First-principles data

crystal  case  theory  remark  result
SrTiO₃ (perovskite, 8 f.u.) with Sr-for-Ti substitution (×1) and O vacancy (×1)  lowest-energy configuration found, zero stress, space group P1, pseudocubic axes with a ≤ b ≤ c  DFT-LDA  the same calculation in r2SCAN+rVV10 missed its lab check; the cell is polar, so this may be a frozen ferroelectric's response; omits the quantum motion that keeps real SrTiO3 non-polar  fractional soft-mode contribution to ε_ion along a 0.12
RP Sr₃Ti₂O₇  film orientation: (001), biaxial strain: -1%, space group: I4/mmm, axes: ideal Ruddlesden-Popper cell with a ≤ b  DFT-LDA  the same calculation in r2SCAN+rVV10 missed its lab check; its symmetry isn't settled; r2SCAN+rVV10 missed a lab check of how strain shifts anatase's soft mode  fractional soft-mode contribution to ε_ion along a 0.62; fraction of the b-axis ionic permittivity due to the soft mode 0.62
(111) rs-MgO/rs-BeO SL  cation planes per layer: 5/1, stress: 0, space group: C2/m, axes: pseudocubic, a ≤ b ≤ c  r2SCAN+rVV10  this method missed its lab check  fractional soft-mode contribution to ε_ion along a 0.15; fraction of the b-axis ionic permittivity due to the soft mode 0.17